Simulation summary

According to DFT-PBEsol, the (110) surface of PtNi<sub>5</sub> [P4/mmm, tetragonal] (t<sub>film</sub> = 7.3 Å) has a density of electronic states g(E) within roughly 0.2 eV on either side of the Fermi level of 1.723 states/eV per atom, a DOS spin polarization near E<sub>F</sub> of -73.75 % and a largest atomic spin magnetic moment of 0.745 Bohr magnetons.

According to DFT-PBEsol, a neutral Ra vacancy in RaSr3S4 [Cmmm] (32-atom cell) (remark: doubtful: the moment doesn't fit the electron count, so bands are partly filled on this k-mesh) has a net spin magnetization integrated over the cell of 1.757 Bohr magnetons and a largest atomic spin magnetic moment of 0.199 Bohr magnetons.

In experiments on undoped LiNbO3 (R3c), the band gap is 4.0 eV (approximate value). At the DFT-PBEsol level, Nb-site Zn in ilmenite-type lithium niobate (Zn doping level: 12.5%) shows a computed widest DOS gap near the Fermi level E<sub>F</sub> of 3.317 eV and a computed E<sub>LUMO</sub> − E<sub>HOMO</sub> of 0.000 eV.

According to DFT-PBEsol, Zr5TaRu8Al2 [P2/m] has a mean atomic volume of 16 Å³ per atom.

At the DFT-PBEsol level, the (100) surface of Co<sub>2</sub>Pt<sub>2</sub>Ni<sub>3</sub> [C2/m, monoclinic] (t<sub>film</sub> = 8.0 Å) shows a vacuum work function of 4.8 eV.

According to HISS, a (0001) film of Mg2CuAl (about 13 Å thick (on the ordered crystal's own axes), with Ca for the outermost Mg) has a computed energy gap of 0.0 eV.

According to DFT-PBEsol, Hf<sub>2</sub>TaSn<sub>2</sub>Se<sub>10</sub> [C2/m, monoclinic] has a computed energy gap of 0.0 eV.

At the optPBE-vdW level, the (100) surface of Y<sub>2</sub>MnAsO<sub>8</sub> [I-4m2, tetragonal] (t<sub>film</sub> = 7.1 Å) shows an E<sub>vac</sub> − E<sub>CBM</sub> of 5.0 eV.

According to DFT-r2SCAN, AgCu [R-3m, rhombohedral] has a formation energy from the elements of 0.1 eV atom⁻¹.

At the TM level, a 2D sheet of MnPtSe<sub>4</sub> [C2/m, monoclinic] (1L) (remark: not the ground state) shows an E<sub>vac</sub> − E<sub>CBM</sub> of 4.9 eV.

According to DFT-PBEsol, Fe3PdPt3Ni2 [Cm] has a formation energy from the elements of -0.1 eV atom⁻¹.

At the DFT-r2SCAN level, PtPd<sub>4</sub>InGe [P4/mmm, tetragonal] shows a density of electronic states g(E) within roughly 0.4 eV on either side of the Fermi level of 0.428 states/eV per atom.

At the DFT-HSE06 level, a neutral S-on-Se antisite (site 2 of 2) in Cd<sub>7</sub>S<sub>4</sub>Se<sub>2</sub>Te [R3m, rhombohedral] (42-atom host supercell) shows an average outward displacement of the defect's nearest neighbors of -0.085 Å and a maximum change in position of a host atom of 0.089 Å.

According to DFT (LDA), Hf4CrN3 [P63/mmc] has a density of electronic states g(E) within roughly 0.4 eV on either side of the Fermi level of 0.546 states/eV per atom, a DOS spin polarization near E<sub>F</sub> of -4.76 % and a largest atomic spin magnetic moment of 2.011 Bohr magnetons.

According to DFT-PBEsol, Hf<sub>2</sub>Ti<sub>4</sub>PdSb [Pm, monoclinic] has a mean atomic volume of 18 Å³ per atom.

According to DFT-PBEsol, the (110) surface of ScZr<sub>3</sub>Cu<sub>4</sub> [P4/mmm, tetragonal] (t<sub>film</sub> = 11.3 Å) has a surface formation energy of 1.7 J m⁻².

According to optB86b-vdW, the (010) surface of strontium metasilicate [Pna2<sub>1</sub>, orthorhombic] (t<sub>film</sub> = 22.5 Å) has an E<sub>vac</sub> − E<sub>CBM</sub> of 1.9 eV.

According to PET-OMat-S (machine-learned potential), a neutral Zr vacancy in ScZrTiAl [P4/nmm] (32-atom cell, from the pure elements) has a formation energy E<sub>f</sub> of 2.5 eV.

According to vdW-DF2, a neutral Co-on-Fe antisite (14-fold site) in Fe<sub>3</sub>Co<sub>4</sub>Pt [I4/mmm, tetragonal] (32-atom host supercell) has a density of electronic states g(E) within roughly 0.4 eV on either side of the Fermi level of 0.949 states/eV per atom, a DOS spin polarization near E<sub>F</sub> of -53.07 %, a net spin magnetization integrated over the cell of 59.02 Bohr magnetons and a largest atomic spin magnetic moment of 2.751 Bohr magnetons.

According to DFT-r2SCAN, Ge-site Al in Zr<sub>3</sub>Fe<sub>3</sub>NiGe<sub>2</sub> [P31m, trigonal] (substitution level 1/6) has a density of electronic states g(E) within roughly 0.4 eV on either side of the Fermi level of 0.664 states/eV per atom, a DOS spin polarization near E<sub>F</sub> of -26.65 %, a net spin magnetization integrated over the cell of 21.8 Bohr magnetons and a largest atomic spin magnetic moment of 2.874 Bohr magnetons.

At the DFT-r2SCAN level, the (10-10) surface of CrRh<sub>2</sub> [P-62m, hexagonal] (t<sub>film</sub> = 12.2 Å) (remark: doubtful) shows a density of electronic states g(E) within roughly 0.2 eV on either side of the Fermi level of 1.040 states/eV per atom, a DOS spin polarization near E<sub>F</sub> of 50.14 % and a largest atomic spin magnetic moment of 3.450 Bohr magnetons.

At the DFT-PBEsol level, TiNb<sub>2</sub>Ni<sub>3</sub>Cu<sub>3</sub>Al<sub>3</sub> [Imm2, orthorhombic] shows a formation energy from the elements of -0.4 eV atom⁻¹.

At the rVV10 level, a 2D sheet of Mn<sub>2</sub>SSe<sub>2</sub> [R-3m, rhombohedral] (2-layer) shows a magnetic moment per atom of 1.5 μB/atom.

At the HSE06+D3(BJ) level, Sb-site Ga (site 2 of 3) in SbTe [P-3m1, trigonal] (Ga doping level: 5.56%) shows a computed E<sub>LUMO</sub> − E<sub>HOMO</sub> of 0.000 eV.